HSE run on NbCoSi (F-43m), Fe substituting for Co, 1 in 16 (remark: doubtful: the run may have ended in a false, metastable or unconverged electronic or spin state) finished: calculated largest energy gap near the Fermi level = 1.313 eV, total spin magnetic moment of the cell = 0.263 Bohr magnetons, largest single-site spin moment (m_max) = 0.022 Bohr magnetons
HISS run on Nb2Sn3S7Se3 (Cm), sheet, 2 layers finished: calculated band gap = 0.44 eV
r²SCAN+SOC run on β1-Cu3Al, Zn at the Cu position (next to 8 Cu), site fraction 1/24 (remark: doubtful: the k-mesh, or the interpolation on it, may be too coarse) finished: density of electronic states g(E) within roughly 0.4 eV on either side of the Fermi level = 0.263 states/eV per atom
HSE run on InGeS3, Te at the S position in a sheet, Te doping level: 4.17% finished: calculated largest energy gap near the Fermi level = 2.526 eV, calculated HOMO-LUMO gap = 2.526 eV
HSEsol run on IrCo2NiGa4(10-10) (R-3m, no. 166), 4.7 Å slab finished: calculated band gap = 0.00 eV
LDA run on VMn5Ga4(1 1 0) (P4/mmm, no. 123), 6.0 Å slab (remark: doubtful) finished: net spin moment = 1.16 μ_B/atom
r²SCAN+SOC run on Sr2Cu4GeAs3 (C222, no. 21) finished: density of electronic states g(E) within roughly 0.4 eV on either side of the Fermi level = 0.304 states/eV per atom
HISS run on MgCu2GeSe4(1 0 0) (I-42m, no. 121), 8.6 Å slab finished: VBM depth below vacuum = 6.38 eV
HSE12s run on NaCNS (Pnma, no. 62), P at the S position, site fraction 1/8 finished: calculated largest energy gap near the Fermi level = 2.809 eV, calculated HOMO-LUMO gap = 1.502 eV, total spin magnetic moment of the cell = 1 Bohr magnetons, largest single-site spin moment (m_max) = 0.204 Bohr magnetons
PBEsol+DMFT run on MnCr2TeO8(1 0 0) (Cmmm, no. 65), 9.5 Å slab (remark: not the ground state) finished: maximum dynamically screened moment of a d shell in the paramagnetic state = 2.932 Bohr magnetons, maximum short-time (τ = 0) d-shell moment = 3.101 Bohr magnetons
LDA run on Bi2Sb2STe5 (P2/m, no. 10), 2D form, layer number N = 1 finished: harmonic mean of the directional hole effective masses = 0.619 m_0
r²SCAN+SOC run on ZrPd3Ge2 (Pmc21, no. 26), Al at the Ge position (next to 8 Pd and 1 Zr), site fraction 1/8 finished: density of electronic states g(E) within roughly 0.4 eV on either side of the Fermi level = 0.521 states/eV per atom
r²SCAN+SOC run on La3Al3Si (Imm2), (010) surface, 11.0 Å film finished: density of electronic states g(E) within roughly 0.2 eV on either side of the Fermi level = 0.769 states/eV per atom
HSE run on MgZn6O7 (R3m, no. 160) finished: calculated largest energy gap near the Fermi level = 2.609 eV, calculated HOMO-LUMO gap = 2.609 eV
PET-MAD-S 1.6 (machine-learned potential) run on In2Al3Sb5 (I-4m2) finished: compression modulus = 47 GPa
SOGGA run on ScPdGa (Pnma, no. 62) (remark: doubtful: it includes the strain energy of another functional's geometry) finished: enthalpy of formation = -0.87 eV atom⁻¹